First-principles data

additional hafnium atom in the amorphous Ta₃₉Al₁₄N₄₇ matrix, starting positions at the largest voids, after relaxation, mean over sites | DFT-r2SCAN (remark: this method missed its lab check; a learned potential made the glass; single hops understate the barrier to diffusion) | lowest single-hop migration barrier: 2.35 eV | saddle-point solution energy of the lowest-barrier hop vs. bulk Hf: 2.32 eV